First-principles data

compound	symmetry	system	functional	remark	result	experiment
Sc₆InN₇	R-3m	-	SevenNet-0 (machine-learned potential)	-	G_Hill 91.81 GPa; E_VRH 234.3 GPa; elastic constant C11 312.0 GPa; elastic constant C12 117.9 GPa; elastic constant C13 101.6 GPa; elastic constant C33 303.8 GPa	-
magnesium oxide	P6₃mc	fixed ZnO cell	SevenNet-l3i5 (machine-learned potential)	-	G_Hill 47.52 GPa; E_VRH 124.9 GPa; elastic constant C11 181.6 GPa; elastic constant C12 92.52 GPa; elastic constant C13 66.37 GPa; elastic constant C33 195.6 GPa	unstrained MgO (cubic, Fm-3m): Young's modulus 300 GPa (polycrystal, 293 K); unstrained MgO (rock salt, Fm-3m): shear modulus 130 GPa (293 K)
CuCoPtNi	Pmmm	-	PET-OMat-S (machine-learned potential)	-	G_Hill 73.69 GPa; E_VRH 193.4 GPa	-
ordered In₀.₅Ga₀.₅Sb	P3m1	-	PET-OMAD-S (machine-learned potential)	-	G_Hill 21.23 GPa; E_VRH 54.83 GPa; elastic constant C11 71.56 GPa; elastic constant C12 32.09 GPa; elastic constant C13 24.35 GPa; elastic constant C33 90.10 GPa	-
ordered Al₀.₅InGa₀.₅O₃	R3	-	GGA-PBE	-	G_Hill 76.32 GPa; E_VRH 200.1 GPa; elastic constant C11 311.8 GPa; elastic constant C12 151.6 GPa; elastic constant C13 104.5 GPa	-
Pd₂NiSi₆	Immm	-	SevenNet-l3i5 (machine-learned potential)	-	G_Hill 12.60 GPa; E_VRH 36.71 GPa	-
LuGa3O6	R3	-	MACE-MPA-0+D3(BJ) (machine-learned potential)	-	G_Hill 71.34 GPa; E_VRH 189.3 GPa; elastic constant C11 314.2 GPa; elastic constant C12 164.6 GPa; elastic constant C13 113.3 GPa; elastic constant C33 252.4 GPa	-
YGaN2	P4/mmm	on the lattice of YInN2	PET-OMat-S (machine-learned potential)	-	G_Hill 81.44 GPa; E_VRH 191.0 GPa; elastic constant C11 236.9 GPa; elastic constant C12 -8.15 GPa; elastic constant C13 60.97 GPa; elastic constant C33 174.3 GPa	-
ordered GaSb₀.₂₅As₀.₇₅	P-43m	fixed In₄SbAs₃ cell	GGA-PBEsol	doubtful	G_Hill 24.24 GPa; E_VRH 51.34 GPa; elastic constant C11 46.34 GPa; elastic constant C12 5.94 GPa; elastic constant C44 27.38 GPa; polycrystalline Poisson's ratio ν (Hill average) 0.059	-
CsInSeTe	Fmmm	-	PET-OMAD-S (machine-learned potential)	-	G_Hill 10.90 GPa; E_VRH 27.27 GPa; polycrystalline Poisson's ratio ν (Hill average) 0.251; aggregate compressional wave velocity VP 2.472 km s⁻¹; S-wave velocity of the polycrystalline material 1.426 km s⁻¹; θD^el 143.8 K	-
Pt₈In₂Bi	P4/mmm	-	PET-OMAD-S (machine-learned potential)	-	G_Hill 49.52 GPa; E_VRH 136.0 GPa; elastic constant C11 228.5 GPa; elastic constant C12 157.9 GPa; elastic constant C13 153.3 GPa; elastic constant C33 221.6 GPa	-
Ge11Si	P3m1	-	MACE-MPA-0 (machine-learned potential)	-	G_Hill 43.17 GPa; E_VRH 108.6 GPa; elastic constant C11 139.8 GPa; elastic constant C12 46.20 GPa; elastic constant C13 37.99 GPa; elastic constant C33 148.0 GPa	-